DFT results

At the HSE06-D3(BJ)//r²SCAN+rVV10 level, the etch step *Al + *OH + HF(g) + NH3(g) → *Al-F + H2O(g) + NH3(g) (HF turning OH into H2O, with NH3 as the proton's relay) on AlN(0001), with OH on three in four of the top Al atoms and H2O on the rest (1.00 nm² cell) (remark: not checked against measurements; other bonds change too; the polar slab has an unscreened field; the surface is metastable, as it has a lower form) shows a ΔE_rxn with reactants and products at infinite separation of -0.23 eV and an adsorbed product complex energy with respect to the isolated reactants of -1.51 eV.
According to harmonic transition-state theory on rev-vdW-DF2, the elementary step *PF → *F + *P on the Si-terminated (111) surface of NiSi2 (remark: this method missed its lab check on barriers) has a log10(kf/s⁻¹) at 200 °C of 8.7, a log10(kf/s⁻¹) at 300 °C of 9.4, a log10(kf/s⁻¹) at 400 °C of 10.0 and a log10 of the backward rate constant in site⁻¹ s⁻¹ at 300 °C and unit coverages of -6.2.
According to HISS, Rh on Al's site in α-Al2O3 (space group R-3c) (net spin 2 μB at charge +2 and 1 μB at charge +1) (remark: such values missed their lab check) has an energy released on relaxing charge state +2 from the equilibrium geometry of charge state +1 to its own of 1.00 eV, an electron–phonon coupling strength (Huang–Rhys factor) in charge state +2, from the geometry of charge state +1 of 13, an accepting-mode phonon energy ħΩ for charge state +2, along the +2/+1 configuration coordinate of 68 meV, an energy released on relaxing charge state +1 from the equilibrium geometry of charge state +2 to its own of 1.07 eV, an electron–phonon coupling strength (Huang–Rhys factor) in charge state +1, from the geometry of charge state +2 of 14 and an accepting-mode phonon energy ħΩ for charge state +1, along the +2/+1 configuration coordinate of 68 meV.
According to harmonic transition-state theory on rev-vdW-DF2, the reaction Rh(CH2CHCH2)(CO)2* + H* → Rh(CO)2* + CH3CHCH2* on Rh(111) (remark: this method missed its lab check on barriers; DFT didn't follow the whole path) has a log10 of the forward rate constant in s⁻¹ at 200 °C, per site at unit coverages of 1.1, a log10 of the forward rate constant in s⁻¹ at 300 °C, per site at unit coverages of 3.1, a log10 of the forward rate constant in s⁻¹ at 400 °C, per site at unit coverages of 4.5 and a log10 of the backward rate constant in site⁻¹ s⁻¹ at 300 °C and unit coverages of 5.6.
At the ωB97M-V/SMD//B3LYP-D4 level, Ti–O bond cleavage in TiF3-OTi(OH)3 (a cluster model of TiO2) by F⁻ in aqueous solution (pathway with the entering group first bound to the metal, at 1 M etchant with 3 more explicit waters) (remark: this method missed its lab check; the metal has fewer neighbors than in many solids, so may react far more easily than its film; the metal may hold too few waters; ωB97M-V's barriers on metals are below measured ones; forms with a further bridge, which can be much lower, were left out) shows an in vacuo electronic energy contribution to the free energy of activation at 25 °C of 100.4 kJ mol⁻¹, a continuum solvation contribution to ΔG‡ at 25 °C of -45.1 kJ mol⁻¹, a ΔZPE term of the free-energy barrier ΔG‡ at 25 °C of -7.1 kJ mol⁻¹, a thermal enthalpy component of the free energy barrier at 25 °C of -3.9 kJ mol⁻¹ and an entropy term (-TΔS) of the free energy barrier at 25 °C of 6.8 kJ mol⁻¹.
According to r²SCAN molecular dynamics, the recoil ejection of SiH from the surface of Si(111), with one H on each top Si atom, then modified (added H: 1.7 per nm²) (SiH with 3 Si-Si bonds to the surface given 9.896 eV of translational energy straight out along the normal, its Si starting 1.50 Å under the highest atom, single run in a 1.15 nm² cell at 0 K) has a restoring force on the SiH group at t = 97.69 fs of 0.36 eV/Å.
At the r²SCAN+rVV10 level, the polar Pca2₁ phase of HfO2 with 6.25 cat.% Nd and compensating vacancies on 1.56% of O sites (zero stress, single Hf30Nd2O63 SQS, homogeneous polarization switching via the tetragonal phase) (remark: the tetragonal structure is distorted) shows a mean anion displacement between the two polarization states, relative to the cations of 0.533 angstrom and an effective charge per anion over the polarization reversal path of -1.94 e.
According to r²SCAN-D4//ωB97X-D3(BJ), the gas-phase dissociative ionization e⁻ + P(tBu)Cl2 → P(tBu)Cl + Cl⁺ + 2 e⁻ (remark: not checked against measurements) has a reaction threshold energy from thermochemistry at 0 K of 16.46 eV.
According to DFT-r2SCAN, a vacancy of O next to interstitial H in wurtzite ZnO (space group P63mc) (net spin 0 μB at charge +3 and 1 μB at charge +2, in a metastable form at charge +3) (remark: one charge is never the lowest (negative U); the pair isn't bound at some charges; one vibration describes it poorly; such values missed their lab check) has an electron–phonon coupling strength (Huang–Rhys factor) in charge state +3, from the geometry of charge state +2 of 75, an accepting-mode phonon energy ħΩ for charge state +3, along the +3/+2 configuration coordinate of 12 meV and an accepting-mode phonon energy ħΩ for charge state +2, along the +3/+2 configuration coordinate of 14 meV.
At the RPBE on rescaled r²SCAN geometries level, a free-standing 0.48 nm diameter [110] nanowire of Cu (space group Fm-3m) (4 atoms per repeat, 300 K, current along the wire) (remark: not checked against measurements) shows a G_ball of 3.00 G₀, a Sharvin conductance per unit cross section GSh/A of 1.22 ×10¹⁵ S/m², a ballistic conductance per unit area relative to bulk of 1.09 and a conductivity relative to bulk at the same constant relaxation time of 1.11.
At the r²SCAN+rVV10 level, polar orthorhombic (Pca21) Hf0.5Zr0.5O2 with Zn on 3.12% of the cation sites and compensating vacancies on 1.56% of the O sites ((111) film at 0% biaxial strain, one quasi-random Zr16Hf15ZnO63 cell, single domain, axis 1 the long one and 3 along the polarization as counted from fluorite) (remark: not checked against measurements) shows an elastic stiffness constant C11 of 364 GPa, an elastic stiffness constant C22 of 385 GPa, an elastic stiffness constant C33 of 384 GPa, an elastic stiffness constant C23 of 127 GPa, an elastic stiffness constant C13 of 110 GPa and an elastic stiffness constant C12 of 139 GPa.
At the HSE06 on r²SCAN+rVV10 geometries level, a free-standing (010) slab of polar orthorhombic (Pca21) ZrO2 with 6 cation layers (polarization along c, H2O adsorbed on both sides, 1 per side per 27 Å² surface cell) (remark: the same calculation in r2SCAN+rVV10 missed its lab check) shows an E_surf (mean of both faces, relative to the crystal and free H2O at 0 K) of 0.8 J m⁻² and an energy of adsorption on the initially bare film, per H2O (negative when energetically favoured) of -1.665 eV.
At the DFT-r2SCAN level, Cu grain-boundary diffusion in the (10-12)[1-210] symmetric tilt GB of HCP Ru (remark: this method missed its lab check) shows an energy of substitutional Cu above the most favourable Cu configuration there of 0.00 eV, a relative energy of the substitutional Cu–vacancy pair on Ru sites, referenced to the most stable Cu state there of 1.36 eV and a relative energy of the Cu interstitial or interstitialcy, referenced to the most stable Cu state there of 3.37 eV.
At the HSE06-D3(BJ)//r²SCAN+rVV10 level, the etch step CH3F(g) → CH3 (on 1 Ge) + F (on 1 Ge) (CH3F breaking its C-F bond) on bare Ge(100) with tilted surface dimers in a p(2×2) arrangement (A = 1.28 nm² per surface cell) (remark: not checked against measurements) shows an adsorption energy E_ads prior to reaction, with negative values for exothermic adsorption of -0.35 eV and an energy change from the separated reactants to the product of -2.14 eV.
According to DD-r²SCAN, a boron dopant on a carbon site (B_C) in 4H-SiC (lowest-energy configuration for each charge state) (remark: not checked against measurements) has a defect relaxation volume in charge state +1 at EF = E_VBM of 4.7 Å^3, a relaxation volume of the defect with charge +1, electron chemical potential at the CBM of 5.2 Å^3, a ∂E^f/∂ε_biax, (001) plane, tensile ε > 0, q = +1, EF = VBM of -83 meV/% and a dE_f/dε (uniaxial stress ∥ [100], tensile ε > 0, q = +1, EF = E_VBM) of -33 meV/%.
According to DFT-HSE06, Cr on Ge's site in α-quartz GeO2 (space group P3121) (remark: this method missed its lab check) has a q_max (stable charge states) of 2 e and a lower limit of the stable charge states of -1 e.